Computed values

Calculations on Al₂Fe₃Ge [P6₃/mmc] with r2SCAN yield a magnetic moment of 0.0 μB/atom.
With HSE06, we obtain for tetragonal Ru₂Si₃ a magnetic moment of 0.0 μB/atom.
With r2SCAN+rVV10, we obtain for Cu₂MgS₂Se₂Si [C2] a magnetic moment of 0.0 μB/atom.
Calculations on Fe₈Ga₄Sc [I4/mmm] with r2SCAN yield a magnetic moment of 1.5 μB/atom.
Calculations on Fe₁₇N₃Nd₂ [R-3m] with r2SCAN (remark: 4f moments left out) yield a magnetic moment of 2.0 μB/atom.
Calculations on Al₄CO₄ [Cmc2₁] with r2SCAN+rVV10 yield a magnetic moment of 0.0 μB/atom.
With r2SCAN+U+rVV10, we obtain for Ni₃(PO₄)₂·8H₂O [C2/m] a magnetic moment of 0.0 μB/atom.
With r2SCAN, we obtain for Te₃Y₂ [Fddd] a magnetic moment of 0.0 μB/atom.
With r2SCAN, we obtain for AsFeTa [Pnma] a magnetic moment of 0.0 μB/atom.
With r2SCAN, we obtain for Ga3Se [R-3m] a magnetic moment of 0.0 μB/atom.
Calculations on CaI₄K₂ [Pbam] with r2SCAN yield a magnetic moment of 0.0 μB/atom.
Calculations on H₄Li₂Mg [Cmmm] with r2SCAN yield a magnetic moment of 0.0 μB/atom.
With r2SCAN, we obtain for HfNb3 [Fm-3m] a magnetic moment of 0.0 μB/atom.
Calculations on MoPt2-type Pt₂V with r2SCAN yield a magnetic moment of 0.0 μB/atom.
With r2SCAN, we obtain for Ga2AlN3 [Imm2] a magnetic moment of 0.0 μB/atom.
Calculations on CoF₆Na₃ [P2₁/c] with r2SCAN+rVV10 yield a magnetic moment of 0.0 μB/atom.
Calculations on MnP3O9 [Cc] with r2SCAN+U (remark: the magnetic order is undecided) yield a magnetic moment of 0.1 μB/atom.
Calculations on FeMoTa₄ [P4/mmm] with r2SCAN (remark: the magnetic order is undecided) yield a magnetic moment of 0.0 μB/atom.
Calculations on CuAl8 [I4/mmm] with r2SCAN yield a magnetic moment of 0.0 μB/atom.
Calculations on CaGaSn [P6₃/mmc] with r2SCAN yield a magnetic moment of 0.0 μB/atom.
With r2SCAN+U, we obtain for Fe₃MgO₅ [Cmcm] a magnetic moment of 0.0 μB/atom.
Calculations on AlCu₂InS₄ [I-4] with HSE06 yield a magnetic moment of 0.0 μB/atom.
Calculations on Ba₃Lu₂O₇ [I4/mmm] with r2SCAN (remark: the magnetic order is undecided) yield a magnetic moment of 0.2 μB/atom.
Calculations on NTaTi₃ [Pm-3m] with r2SCAN yield a magnetic moment of 0.0 μB/atom.